DFT results

crystal & symmetry & case & experimental value & method & remark & result \\
\hline
cubic antiperovskite Ca3PN & - & - & - & r2SCAN+rVV10 & - & theoretical density 2.67 g cm⁻³; formation energy with respect to competing phases 26 meV/atom; crystal binding energy relative to isolated atoms 4.25 eV atom⁻¹ \\
GdVO4 & I41/amd & - & - & the RPA on the spins' coupling (on r2SCAN+U's orbitals) & too small to rank the orders & FM stabilisation energy in the random-phase approximation (RPA) 0.0 meV per magnetic atom \\
Li2B2Se5 & Cmcm & gap: HSE06, wavelength: 589, thickness: 500 & - & r2SCAN & - & theoretical Kane energy parameter of the lowest vertical band-to-band transition 0.03 eV \\
Sc4SiS3 & I4/mmm & - & - & r2SCAN & - & total magnetic moment per atom 0.00 Bohr magnetons per atom \\
(311) MnCo5 surface & Cmmm & - & - & r2SCAN & - & E_vac − EF 4.76 eV \\
FeWO4 & P-1 & - & FeWO4 (P2/c): formation enthalpy = -1155 kJ/mol (298 K) & HSE06 & - & enthalpy of formation -2.01 eV atom⁻¹ \\
CaLaCoNbO6 & P21 & - & - & r2SCAN & - & bulk modulus B0 158 GPa \\
Sm2FeGe4 & Amm2 & - & - & PBEsol+DMFT at 600 K with a fixed double counting, paramagnetic & 4f levels left out; 4f moments left out & Eg (DMFT, paramagnetic) 0.0 eV; mass enhancement m*/m from DFT+DMFT 1.65; γ_DMFT per f.u. 24.4 mJ/(mol K²); DMFT instantaneous local magnetic moment 1.903 Bohr magnetons; long-time local moment from DMFT 0.91 Bohr magnetons \\
Zr7Ni3 & P63mc & - & - & r2SCAN & - & theoretical density 6.91 g cm⁻³; formation energy with respect to competing phases 12 meV/atom; crystal binding energy relative to isolated atoms 5.64 eV atom⁻¹; electronic density of states at the Fermi level N(EF) 1.06 per eV per atom \\
OsSbTe & P21/c & - & - & r2SCAN & - & total magnetic moment per atom 0.00 Bohr magnetons per atom \\
Ba(C6H4O2N)(NO3) & P-1 & - & - & the RPA on formation and cohesion (on r2SCAN's orbitals) & - & E_coh (RPA) 4.82 eV atom⁻¹; formation energy in the random phase approximation -0.62 eV atom⁻¹ \\
Cu2TeS & P-4m2 & - & - & r2SCAN & - & enthalpy of formation -0.19 eV atom⁻¹ \\
MgTi5N6 & C2/m & - & - & PBEsol+DMFT at 600 K with a fixed double counting, paramagnetic & - & Eg (DMFT, paramagnetic) 0.0 eV; mass enhancement m*/m from DFT+DMFT 1.17; γ_DMFT per f.u. 12.0 mJ/(mol K²); largest single-axis instantaneous local moment from dynamical mean-field theory 1.43 Bohr magnetons; largest persistent on-site moment along one axis in the paramagnetic DMFT solution 0.09 Bohr magnetons \\
RaSiO3 & P-1 & - & - & G0W0 with the Bethe-Salpeter equation (from r2SCAN) & - & theoretical G0W0+BSE optical gap 5.93 eV; lowest direct exciton energy (G0W0+BSE) 5.93 eV; theoretical Eb of the optical-gap exciton 0.63 eV \\
LiCaH3 & R-3c & - & - & HSE06 & - & theoretical energy band gap 3.53 eV \\
Sc2SiSe & Cmcm & - & - & r2SCAN+rVV10 & - & bulk modulus B0 96 GPa \\